[r2SCAN] Sr3Pt4Sn4 in No. 217: E_form = -0.81 eV atom⁻¹
[r²SCAN+rVV10] Cs2PdI2Cl2 in No. 65: E_form = -1.41 eV atom⁻¹
[r²SCAN+rVV10] Ag2ScAlTe4 in I-4: E_form = -0.56 eV atom⁻¹
[r2SCAN] La2AuZn3 in No. 69: E_form = -0.55 eV atom⁻¹